Calculated properties

At the PBEsol level, LaCoNiAs$_2$ (I-4m2) (-1% axial strain in the [001] direction) shows a frequency of the lowest Γ-point optical mode (negative values denote imaginary frequencies) of 23.54 cm^-1.

At the HSE06 level, Hf$_2$ZrGa$_3$ (Cmmm) (biaxial ε$_∥$ = +1.5%, (001) plane) shows a frequency of the lowest Γ-point optical mode (negative values denote imaginary frequencies) of 108.3 cm^-1.

At the HSE06 level, In$_3$AlN$_3$As (P3m1) shows a frequency of the lowest Γ-point optical mode (negative values denote imaginary frequencies) of 54.30 cm^-1.

At the HSE06 level, TiRhCu$_2$ (I4/mmm) (remark: doubtful: differences from other cells or methods may come from unequal k-meshes, smearings or other settings) shows a frequency of the lowest Γ-point optical mode (negative values denote imaginary frequencies) of 152.1 cm^-1.